Computed values

crystal  space group  system  theory  result
MoO(OH)  R3m  -  r2SCAN+U  shear modulus G 35 GPa; elastic modulus (E) 96 GPa
BaSc2Te4  Pnma  temperature: 300  Boltzmann equation in PET-MAD, on a structure that the potential relaxed and DFT didn't  MLIP-BTE ⟨κ_lat⟩ at 300 K 2.10 W/m-K; largest principal value of the lattice thermal conductivity tensor at 300 K (machine learning interatomic potential, phonon BTE) 3.11 W/m-K; LTC in the most thermally resistive direction at 300 K from the phonon Boltzmann equation with MLIP force constants 1.53 W/m-K; ratio of maximum to minimum directional lattice thermal conductivity at 300 K from the Boltzmann transport equation with a machine learning interatomic potential 2.04; average lattice thermal conductivity without isotope scattering at 300 K from the Boltzmann transport equation with a machine-learned interatomic potential 2.12 W/m-K; MLIP-predicted mean relative line width of the phonon modes at 300 K from the Peierls-Boltzmann equation 1.39 %